Simulation summary

At the r2SCAN+rVV10 level, Ru(acac)3 on clean W(110) (coverage 0.67 per nm², reacted: split into RuC10H14O4 (on W) and C5H7O2 (on W), 2 Ru-O bonds opened) (remark: this method missed its lab check; other products may be lower) shows a reactive chemisorption energy, gas-phase reference (negative = exothermic) of -7.27 eV.

According to RPBE, a single vacancy neighboring Mn at a substitutional site in fcc Al (in the most stable geometry along its diffusion pathway) has a local magnetic moment on the solute atom of 2.7 μB and a change in total magnetic moment due to the defect of 2.7 μB.

At the r2SCAN+rVV10 level, a regular Ge-Ge bond near the interface of GeO2 on Ge(001) (1.1 Å into the Ge from interface 1, total charge 0, reaction: Ge-Ge + HF → Ge-F + H-Ge) (remark: one path at one site in one model; not checked against measurements) shows a reaction energy ΔE_r (E_FS − E_IS) of 1.26 eV.

At the HSE06-D3(BJ) on r2SCAN+rVV10 geometries level, one bromine atom on suspended graphene containing a single carbon vacancy (remark: barely checked against measurements) shows an E_ads at the preferred site (vs. isolated atom, > 0 if bound) of 2.39 eV and an energy relative to ½ Br2 (at its deepest site) of -1.24 eV.

At the GGA-PBEsol level, the Nb–vacancy pair moving on the Ti sublattice in rock-salt TiN [Fm-3m, cubic] (path: the lowest for long-range travel) (remark: not checked against measurements) shows a diffusion barrier of 4.82 eV, an activation volume for migration (positive when the barrier increases with pressure) of 5.4 Å^3, a rate of change of the diffusion barrier with equibiaxial tensile strain in the (001) plane, lowest value over orientations of -373 meV/%, a dE_m/dε for in-plane biaxial strain, (001) plane (ε > 0 in tension, max. over orientations) of -57 meV/%, a lowest (signed) strain coefficient of the migration energy among orientations, under uniaxial tension along [100] of -155 meV/% and a max. dE_m/dε over orientations (uniaxial stress ∥ [100], tensile ε > 0) of 108 meV/%.

According to r2SCAN+rVV10, the reaction Si-N + H2S → Si-SH + H-N of one molecule with one Si-N bond in amorphous Si3N4 (at one 1.82 Å bond picked for a low transition state, with the attacked Si bonded to 4 N, and the leaving N to 3 Si at angles of 90° and 134° to the bond) (remark: a learned potential made the glass; other bonds change too) has a ZPE correction to ΔE_rxn (relative to the separated gas molecule and glass) of 0.19 eV.

At the r²SCAN level, an O atom (bonded to 4 In; 3.71 Å from the defect) at an O vacancy holding one H (charge +1; as H on metal; the missing O was bonded to 3 In and 1 Zn; nearest metals Zn at 2.0 Å, In at 2.2 Å, In at 2.2 Å, In at 2.7 Å and Zn at 3.3 Å) in amorphous ternary oxide containing indium and zinc in a mole ratio of 1 to 1 (remark: such values missed their lab check; a learned potential made the glass) shows a ¹⁷O quadrupolar coupling constant C_Q of 6.19 MHz and a η (EFG) of 0.46.

According to PBEsol ΔSCF on r2SCAN+rVV10 geometries, an F atom (in F5W; bonded to W) of the adsorbed product of the step O-H* + WF6 → O-WF5* + HF on hydroxyl-terminated α-Al2O3(0001) at a bridging OH coverage of 15.3 nm⁻² (θ = 0.73 nm⁻²) (remark: its lab check passed, but had no case like this; the product may have lower forms; less sure, as electrons probably drifted into a level that the hole pulls down) has a binding energy E_b of the fluorine 1s level with respect to the vacuum level of the surface without adsorbates (calibrated to one measured line) of 688.91 eV.

According to RPBE//r2SCAN+rVV10, a rearranged configuration of clean monoclinic HfO2(001) after HCl adsorption at 5.7 molecules/nm² (periodic surface cell, 1.05 nm² in area) (remark: a rebuilt layer, which a real surface needn't reach) has a vacuum potential energy step change from the unmodified surface, relative to the deep-slab potential of 0.13 eV.

At the LAK on r2SCAN geometries level, an In atom (with a share of the trapped electrons; neighbours O at 2.13, 2.14, 2.18 and 2.22 Å; nearest metal In at 3.24 Å; 1.91 Å from the defect) at an O vacancy (charge 0; the missing O was bonded to 3 In; nearest metals In at 1.9 Å, In at 1.9 Å, In at 2.0 Å, Ga at 3.5 Å and In at 3.8 Å) in amorphous mixed oxide of indium, gallium and zinc in the atomic proportions 3:1:1 (remark: such values missed their lab check, which had only other elements; a learned potential made the glass) shows a nuclear quadrupole interaction constant C_Q(¹¹⁵In) of 166 MHz and a η (EFG) of 0.47.

According to B3LYP-D4/C-PCM with 12 explicit outer waters, [Cu(CH5N)(H2O)3]+ (solvent: water) (roughly seesaw, singlet, ligand bound by 1 amine N; ligand, in any protonation state: methylamine) has an avg. d(Cu–N_amine) of 1.980 Å, an average Cu–OH₂ bond length of 2.278 Å, a number of hydrogen bonds accepted from the solute by outer-shell water molecules of 7 and a hydrogen-bond number N_HB (donor: outer waters, acceptor: solute) of 3.

According to r2SCAN+rVV10, the reaction RuCp2 → Ru(C5H5)* + C5H5* (with further changes of bonds, opening one of the surface's Si-Si bonds; RuCp2 = bis(cyclopentadienyl)ruthenium) on H-passivated Si(100)-2×1 with each dimer atom bonded to one H (1.18 nm² of surface per supercell) (remark: other bonds change too) has a Ru–Si bond length of the newly formed bond in the product of 2.39 Å and a C–Si bond length of the newly formed bond in the product of 1.97 Å.

According to PBE0-D3(BJ)//ωB97X-D3(BJ), Cl-atom loss on electron ionization of gaseous TiCl(NH2) (products: Ti(NH2)⁺ + Cl + 2 e⁻) (remark: not checked against measurements) has a reaction threshold energy from thermochemistry at 0 K of 11.29 eV.

According to r2SCAN+rVV10 + spin-orbit coupling, Zr_W–V_S complex in free-standing monolayer 2H-WS2 (remark: such values missed their lab check) has a (0/-1) thermodynamic transition level above the valence band edge of 0.51 eV, a (0/-1) thermodynamic transition level below the conduction band edge of 1.20 eV, an ε(0/-1) − E_vac of -5.21 eV, a (-1/-2) thermodynamic transition level above the valence band edge of 1.48 eV, a (-1/-2) thermodynamic transition level below the conduction band edge of 0.23 eV and an ε(-1/-2) − E_vac of -4.24 eV.

According to B2GP-PLYP-D3(BJ)//ωB97X-D3(BJ), the OH⁻ + SO2F fragmentation channel in DEA to gaseous FSO3H (parent molecule: fluorosulfonic acid) (remark: not checked against measurements) has a reaction threshold energy from thermochemistry at 0 K of 2.05 eV.

According to LAK on r2SCAN geometries, an O atom (bonded to 3 In and 1 Zn at 2.12 to 2.23 Å) in amorphous mixed oxide of indium, gallium and zinc in the atomic proportions 4:2:3 (sample 1, generated by quenching, no defect introduced) (remark: such values missed their lab check; a learned potential made the glass; the sign means little, as η is near 1) has a ¹⁷O quadrupolar coupling constant C_Q of -2.04 MHz.

At the HSE level, Hf-site Ga in ordered Hf0.5Zr0.5O2 [Cmmm, orthorhombic] (remark: a charge may not be stable; the carriers may be the host's own; the host's gap may be too narrow; not checked against measurements) shows a (-1/-3) thermodynamic transition level above the valence band edge of 5.22 eV and a (-1/-3) thermodynamic transition level below the conduction band edge of 0.10 eV.

According to r2SCAN+rVV10, an Al atom (in CH3Al; bonded to C, and to 3 Co of the surface) of reacted AlMe3 (split into CH3Al (on Co) and 2 × CH3 (on Co)) on bare Co(0001) (coverage 1.19 per nm²) (remark: other products may be lower) has an Al-C bond distance of 1.95 Å, a smallest r(Al–Co) to a substrate atom of 2.40 Å, a longest Al–Co bond length to the surface of 2.42 Å and a height h above the top non-H atom of the adsorbate-free slab of 1.9 Å.

At the DFT-LDA level, perovskite-phase SrTiO3 with Ca occupying 4 of the Sr sites in 8 formula units (one quasi-random cell, (001) film at 0% biaxial strain, space group Pm, pseudocubic axes a ≤ b, single domain at 0 K and fixed strain) (remark: the same calculation in r2SCAN+rVV10 missed its lab check; the perovskite cell's tilts and polarity may come from its cation order; for one orientation of the dopants; the cell is polar, so this may be a frozen ferroelectric's response; omits the quantum motion that keeps real SrTiO3 non-polar) shows a smallest eigenvalue of the static dielectric tensor of 50.9, an intermediate principal component of the diagonalized static dielectric tensor of 129 and a highest principal value of the static permittivity tensor of 388.

At the RPBE on rescaled rev-vdW-DF2 geometries level, Pt in place of one Ni atom 0.5 Å below the Ni/Si-terminated NiSi(111) surface (axes b < a < c) (remark: the same calculation in rev-vdW-DF2 missed its lab check on pure metals) shows a Pt_Ni defect formation energy (μ_Pt from solid Pt, μ_Ni from ferromagnetic bulk Ni) of -0.60 eV and a solute segregation energy (zero at the corresponding site 4.0 Å deep, negative where this site is more stable) of -0.34 eV.

At the r2SCAN+rVV10 level, the reaction Si-CH3 + NH3 → Si-NH2 + CH4 of one molecule with one Si-CH3 bond in organosilicate glass (SiCOH) with CH3/Si = 2/3 (Si27C18O45H54 model) (one representative site, d(Si–C) = 1.83 Å, attacked Si bound to 3 O + 1 C, leaving C to 3 H + 1 Si, ∠Si–C–X = 108°, 111°, 113°) (remark: the glass is a bond-switching model) shows a ΔE_ZPE (free gas + empty glass → pre-reactive complex) of 0.08 eV, a change in zero-point energy from the isolated gas molecule and empty glass to the transition state of -0.05 eV and a ΔZPE of reaction (free gas + empty glass → reacted glass + gas-phase by-product) of 0.00 eV.

At the r2SCAN-D4//ωB97X-D3(BJ) level, the gas-phase reaction Hf(CH3)2Cp2 + SiH(OSiH3)3 → Hf(Si(OSiH3)3)(CH3)2Cp + CpH (second reactant: a molecular model of a hydride; surface modeled: silica) (remark: not checked against measurements) shows a reaction enthalpy ΔH_r (298 K) of 207.9 kJ/mol.

At the r²SCAN level, Si-site S in zinc-blende Si0.5Ge0.5 (ordered-alloy cell, N↑ − N↓ equivalent to 0 μB with defect charge +2 and 1 μB with defect charge +1) (remark: such values missed their lab check) shows a Franck–Condon relaxation energy in charge state +2 after a vertical transition from charge state +1 of 0.03 eV, a dimensionless Huang–Rhys coupling constant S for the defect relaxing in charge state +2 from its charge +1 geometry of 1.2, an energy of the effective phonon mode at charge +2, 1D configuration coordinate for the +2/+1 transition of 26 meV, a Franck–Condon relaxation energy in charge state +1 after a vertical transition from charge state +2 of 0.03 eV, a dimensionless Huang–Rhys coupling constant S for the defect relaxing in charge state +1 from its charge +2 geometry of 1.1 and an energy of the effective phonon mode at charge +1, 1D configuration coordinate for the +2/+1 transition of 27 meV.

According to r²SCAN, interstitial H in amorphous InGaZnO4 of low density (5.24 g/cm³) (mean over O sites bonded to 1 In + 2 Ga) (remark: a learned potential made the glass; not checked against measurements) has a ΔE_site relative to the average oxygen site (charge +1) of 0.16 eV.